DFT results

crystal	space group	theory	density of states within about 0.2 eV of the Fermi level [states/eV per atom]
Nb$_{4}$TiC$_{4}$	No. 87	HLE17	0.465